PET-OMat-S (machine-learned potential) run on La2Fe2SiGe3 [P-1, no. 2] finished: average volume per atom = 19 Å3/atom